Simulation summary

## PH3 adsorbed on fluorinated bixbyite In2O3(111), with 3.4 bridging F per nm², coverage 0.56 per nm², intact
r2SCAN+rVV10 results
d_min(P_ads-In_surf): 2.73 Å
largest change in P–H bond distance upon adsorption: -0.015 Å